Q: What does HSE06 (relaxed in HSE06) give for one H atom captured in an O vacancy in a-InGaZnO_x (In:Ga:Zn = 3:1:1) (remark: a learned potential made the glass; not checked against measurements)?
A: The σ over sites of the H insertion energy per atom, from H₂ gas into the vacancy, empty charge state 0, filled charge state +1, E_F = CBM is 0.42 eV and the σ over sites of the H insertion energy per atom, from H₂ gas into the vacancy, empty charge state +2, filled charge state +1, E_F = CBM is 0.43 eV.

Q: What does HISS give for one H atom captured in an O vacancy in a-InGaZnO_x (In:Ga:Zn = 5:1:6) (remark: a learned potential made the glass; not checked against measurements)?
A: The σ over sites of the H insertion energy per atom, from H₂ gas into the vacancy, empty charge state 0, filled charge state +1, E_F = CBM is 0.40 eV and the σ over sites of the H insertion energy per atom, from H₂ gas into the vacancy, empty charge state +2, filled charge state +1, E_F = CBM is 0.54 eV.

Task: estimate the DD-PBE0 result for an O vacancy holding one H in amorphous In-Ga-Zn oxide (In:Ga:Zn = 1:4:1) (remark: a learned potential made the glass; not checked against measurements).
Answer: σ over sites of the H insertion energy per atom, from H₂ gas into the vacancy, empty charge state 0, filled charge state +1, E_F = CBM 0.40 eV and σ over sites of the H insertion energy per atom, from H₂ gas into the vacancy, empty charge state +2, filled charge state +1, E_F = CBM 0.42 eV

Task: estimate the r2SCAN result for the H_O defect, a single H in place of O, in a-In₂O₃ (remark: a learned potential made the glass; not checked against measurements).
Answer: σ over sites of the H insertion energy per atom, from H₂ gas into the vacancy, empty charge state 0, filled charge state +1, E_F = CBM 0.26 eV and σ over sites of the H insertion energy per atom, from H₂ gas into the vacancy, empty charge state +2, filled charge state +1, E_F = CBM 0.36 eV

Q: What does HISS give for an O vacancy holding two H in amorphous Ga-Zn oxide (Ga:Zn = 2:1) (remark: a learned potential made the glass; not checked against measurements)?
A: The σ over sites of the H insertion energy per atom, from H₂ gas into the vacancy, empty charge state 0, filled charge state 0, E_F = CBM is 0.21 eV and the σ over sites of the H insertion energy per atom, from H₂ gas into the vacancy, empty charge state +2, filled charge state 0, E_F = CBM is 0.26 eV.

Task: estimate the r2SCAN result for an O vacancy occupied by two H in amorphous Ga-Zn oxide with Ga:Zn = 5:1 (remark: a learned potential made the glass; not checked against measurements).
Answer: σ over sites of the H insertion energy per atom, from H₂ gas into the vacancy, empty charge state 0, filled charge state 0, E_F = CBM 0.30 eV and σ over sites of the H insertion energy per atom, from H₂ gas into the vacancy, empty charge state +2, filled charge state 0, E_F = CBM 0.28 eV

Q: What does r2SCAN give for a single H atom trapped in an O vacancy in low-density amorphous InGaZnO₄ (5.53 g cm⁻³) (remark: a learned potential made the glass; not checked against measurements)?
A: The σ over sites of the H insertion energy per atom, from H₂ gas into the vacancy, empty charge state 0, filled charge state +1, E_F = CBM is 0.38 eV and the σ over sites of the H insertion energy per atom, from H₂ gas into the vacancy, empty charge state +2, filled charge state +1, E_F = CBM is 0.42 eV.